According to LAK on r2SCAN geometries, a Ga atom (bonded to 4 O; 3.50 Å from the defect) at interstitial H (charge -1; as H on metal; nearest metals Zn at 1.7 Å, In at 2.1 Å, Zn at 2.9 Å, In at 2.9 Å and Ga at 3.3 Å) in amorphous InGaZnO4 of low density (4.75 g/cm³) (remark: such values missed their lab check; a learned potential made the glass; usually not the lowest form at this charge) has a quadrupole coupling C_Q of ⁷¹Ga of 7.9 MHz.